Simulation summary

* orthorhombic potassium cuprate(III) [Cmcm, No. 63], temperature: 300: DFT-r2SCAN κ_L along the highest-κ direction at 300 K (r2SCAN, BTE) 13.51 W/m·K, smallest principal value of the lattice thermal conductivity tensor at 300 K calculated with the r²SCAN functional 1.93 W/m·K, κ_L,max/κ_L,min (r2SCAN, 300 K) 7.0, isotropic average of the lattice thermal conductivity tensor at 300 K without isotopic disorder (phonon Boltzmann equation, r2SCAN meta-GGA) 6.35 W/m·K, r2SCAN average phonon linewidth-to-frequency ratio at 300 K 2.6 %, Wigner coherence term as a fraction of the total lattice thermal conductivity at 300 K (r2SCAN, Boltzmann transport) 4 %